Simulation summary

Pd3PtI4Br4 in P2_1 | an optimally tuned hybrid (PBE-based, with a spin-orbit correction) | computed excess of the least direct gap over the band gap, by the optimally tuned hybrid: 0.05 eV
AuHgCd in P3m1 | r2SCAN+rVV10 | net magnetic moment: 0.00 μB/atom